First-principles data

an NbOI2-type monolayer of NbOBr2, at +4% strain along the halogen-bridged axis with the other axis held, relaxed from a polar start; r2SCAN (remark: not checked against measurements); lattice constant along the metal-oxygen chain axis 3.885 Å; lattice constant along the halogen-bridged axis 7.314 Å; thickness between its outer atomic planes 4.14 Å; metal dimerization (long minus short metal-metal distance across the halogen bridges) 1.094 Å; in-plane 2D polarization 137 pC/m; effective charge of a metal atom over its polar displacement 9.6 e
monolayer NbOCl2 (NbOI2 type), at +2% strain along the halogen-bridged axis with the other axis held, relaxed from a polar start; r²SCAN+rVV10 (remark: not checked against measurements); lattice constant along the metal-oxygen chain axis 3.866 Å; lattice constant along the halogen-bridged axis 6.814 Å; thickness between its outer atomic planes 3.88 Å; metal dimerization (long minus short metal-metal distance across the halogen bridges) 0.883 Å; in-plane 2D polarization 139 pC/m; effective charge of a metal atom over its polar displacement 9.8 e
monolayer NbOI2 in the NbOI2-type structure, biaxial strain of +2%, optimized from a polar starting geometry; r²SCAN+rVV10 (remark: not checked against measurements); lattice constant along the metal-oxygen chain axis 3.972 Å; lattice constant along the halogen-bridged axis 7.661 Å; thickness between its outer atomic planes 4.55 Å; metal dimerization (long minus short metal-metal distance across the halogen bridges) 1.296 Å; in-plane 2D polarization 169 pC/m; effective charge of a metal atom over its polar displacement 8.8 e